{"formula": "wurtzite gallium nitride", "case": "boron–manganese complex (BGa–MnGa), charge +1, spin 3/2, about C1 symmetry, nucleus: Ga with 4 N at 1.93 to 2.00 Å, 3.25 Å from the atom with the most spin", "xc": "hybrid DFT (HSE06)", "⁶⁹Ga quadrupolar coupling constant C_Q [MHz]": 16.6, "EFG asymmetry (V_xx − V_yy)/V_zz": 0.27, "∫(ρ↑ − ρ↓) dV over the atom's Voronoi cell [electrons]": 0.009, "s-projected spin magnetization within the atom's PAW sphere [electrons]": 0.004, "site-projected net spin of p character (PAW sphere) [electrons]": 0.007, "d-projected spin magnetization within the atom's PAW sphere [electrons]": -0.001}
{"formula": "β-gallium oxide", "case": "germanium–nitrogen complex (GeGa–NO), charge +1, spin 1/2, on the Ga site with 4 O at a mean 1.84 Å and the O site with 3 Ga at a mean 1.87 Å, about C1 symmetry, nucleus: Ga with 5 O at 1.94 to 2.09 Å and 1 N at 2.01 Å, 2.01 Å from the atom with the most spin", "xc": "DD-PBE0 on HSE06 geometries", "⁶⁹Ga quadrupolar coupling constant C_Q [MHz]": 15.3, "∫(ρ↑ − ρ↓) dV over the atom's Voronoi cell [electrons]": -0.005}